First-principles data

Measurements on AgGaO2 (Pna21) find a band gap of 2.18 eV (β, cristobalite structure). We ran B1WC on beta-silver gallium oxide and found that its calculated E_gap is 1.57 eV.